r²SCAN+rVV10 run on manganese platinum nickel nitride (Mn6PtNiN2) [P4/mmm, no. 123], ε_biax = +2.4% in the (001) plane, all other strains zero finished: electronic density of states near the Fermi level (within about 0.2 eV) = 1.274 states/eV per atom, ΔE vs. the undeformed cell = 26.11 meV atom⁻¹, half-trace of the in-plane stress tensor (compression negative) = 16.36 GPa
rSCAN run on BaSrZrTiO6 [Pmm2] (remark: doubtful) finished: harmonic mean of the directional hole effective masses = 1.447 m₀